Computed values

| Crystal | Symmetry | System | Method | Volume strain ε$_{V}$ [%] |
|---|---|---|---|---|
| Li6In5Al | P3m1 | at 10 GPa | GGA-PBE | -16.52 |